## HgIn4Sb4S (R3m)
r2SCAN+D3(BJ)+SOC results
heat of formation: -0.23 eV per atom

## molybdenum cobalt silicide (MoCoSi) (#189)
DFT-PBEsol results
heat of formation: -0.49 eV per atom

## Ga3PAsSb (#8)
DFT (r2SCAN) results
heat of formation: -0.37 eV per atom

## intermetallic NbPd2Al (#123)
r2SCAN+rVV10 results
heat of formation: -0.63 eV per atom

## RbPSe3 (Immm)
DFT-PBEsol results
heat of formation: -0.50 eV per atom

## YSc2In3TeS5 (#8)
MACE-MPA-0 (machine-learned potential) results
heat of formation: -1.27 eV per atom

## Ca2Sb2O7 (#2)
r2SCAN+rVV10 results
heat of formation: -2.23 eV per atom

## BiSb3SeTe5 (#160)
vdW-DF2 results
heat of formation: -0.17 eV per atom

## yttrium gallium aluminum nitride (YGaAl3N5) (#44)
revTPSS results
remark: doubtful: it includes the strain energy of another functional's geometry
heat of formation: -1.13 eV per atom

## intermetallic ZrIr2Ni (#123)
BEEF-vdW results
heat of formation: -0.63 eV per atom

## intermetallic ZrAu4 (#87)
PET-OMat-S (machine-learned potential) results
heat of formation: -0.45 eV per atom

## In3AlSbP3 (#6)
TPSS results
remark: doubtful: it includes the strain energy of another functional's geometry
heat of formation: -0.19 eV per atom

## TaSnSSe3 (P3m1)
r2SCAN+D3(BJ)-ATM results
heat of formation: -0.69 eV per atom

## strontium hafnium aluminum oxide (Sr2HfAlO6) (#225)
DFT (LDA) results
heat of formation: -3.39 eV per atom

## Hf2WSe2Te4 (#156)
DFT (r2SCAN) results
remark: doubtful: it includes the strain energy of another functional's geometry
heat of formation: -0.77 eV per atom

## indium gallium antimonide (In4GaSb5) (#160)
DFT (r2SCAN) results
heat of formation: -0.23 eV per atom

## CaSn2Se3 (P-3m1)
DFT (LDA) results
remark: doubtful: it includes the strain energy of another functional's geometry
heat of formation: -0.92 eV per atom

## intermetallic ZrAuZn2 (#123)
LAK results
heat of formation: -0.27 eV per atom

## InNbO4 (C2/m)
DFT (r2SCAN) results
heat of formation: -2.47 eV per atom

## PbSi6C (#156)
DFT (LDA) results
heat of formation: 0.43 eV per atom

## Ba4AlGaTe8 (Pm)
DFT (LDA) results
remark: doubtful: it includes the strain energy of another functional's geometry
heat of formation: -1.14 eV per atom

## cobalt platinum silicide (CoPt3Si8) (#221)
r2SCAN-L results
heat of formation: -0.30 eV per atom

## scandium zirconium silicide (ScZrSi4) (#216)
DFT-PBEsol results
heat of formation: -0.38 eV per atom

## Mn2InGa (P4/mmm)
AM05 results
remark: doubtful: it includes the strain energy of another functional's geometry
heat of formation: 0.10 eV per atom